First-principles data

compound  case  theory  remark  alloy formation energy referenced to the corresponding WZrS$_3$Se and WZrS$_3$Te sheets [meV atom⁻¹]
W2Zr2S6TeSe  sheet  DFT (r2SCAN)  doubtful: it includes the strain energy of another functional's geometry  -0.966